First-principles data

Calculations on interstitial C in ScAl3C3 (space group P63/mmc) with r2SCAN with HSE06 band edges yield a number of unpaired electrons (q = +4) of 0.00, a number of unpaired electrons (q = +2) of 0.00 and a number of unpaired electrons (q = +1) of 1.

With r2SCAN with HSE06 band edges, we obtain for a nitrogen dopant on an oxygen site in krieselite (Al2GeO4F2) (site 4c at 0.25 0.25 0.96) (remark: further charges may be stable) a number of unpaired electrons (q = 0) of 1 and a number of unpaired electrons (q = -1) of 0.00.

With r2SCAN with HSE06 band edges, we obtain for a nitrogen dopant on a silicon site in orthorhombic Sr2Si a number of unpaired electrons (q = +1) of 0.00 and a number of unpaired electrons (q = 0) of 1.

With r2SCAN with HSE06 band edges, we obtain for a zinc vacancy defect in Mg3ZnO4 (space group Cmmm) a number of unpaired electrons (q = -1) of 1 and a number of unpaired electrons (q = -2) of 0.00.